First-principles data

LiYCo2 (space group Pmma) was studied in r2SCAN, where its computed band gap E_g equals 0.00 eV. Within HSE06, Cd4CsSb3 (space group Cmcm) is found to have a computed band gap E_g of 0.09 eV. SrAlPO (space group P63mc) was studied in HSE06, where its computed band gap E_g equals 3.14 eV. TiKRbSe3 (space group Cmcm) was studied in HSE06, where its computed band gap E_g equals 1.99 eV. Within HSE06, γ-yttrium disilicate is found to have a computed band gap E_g of 6.73 eV. Within an optimally tuned hybrid with spin-orbit coupling, sodium tantalate (space group R-3) is found to have a computed band gap E_g of 7.33 eV. In experiments on NaTaO3 (perovskite), the band gap is 4.0 eV (undoped photocatalyst). Ra3As2S8 (space group R-3c) was studied in r2SCAN+rVV10, where its computed band gap E_g equals 2.37 eV. CaSiN2 (space group I-42d) (start: r²SCAN) was studied in GW (G0W0 from r2SCAN), where its computed band gap E_g equals 6.15 eV. Experimentally, CaSiN2 (orthorhombic, Pbca) has an optical gap of 4.16 eV (approximate value, diffuse reflection spectrum). VCr2F6 (space group P2_1/c) was studied in r2SCAN+U, where its computed band gap E_g equals 1.52 eV. Within HSE06, KSi2BO6 (space group P1) is found to have a computed band gap E_g of 7.20 eV. Ca3Bi6Te2Cl8 (space group C2/m) was studied in HSE06, where its computed band gap E_g equals 1.53 eV. T-lanthanum cuprate (space group I4/mmm) was studied in HSE06, where its computed band gap E_g equals 2.80 eV.